We ran DFT (LDA) on a (110)-oriented film of indium phosphide (thickness ~12 Å, As replacing the outermost P atoms) and found that its ionization potential (IP) is 5.1 eV.
We ran DFT (LDA) on substitutional Pb on the Sb site (site 2 of 4) in ordered Sb2S2.5Se0.5 (P1) (sublattice concentration 1/12) and found that its computed HOMO-LUMO gap is 0.000 eV.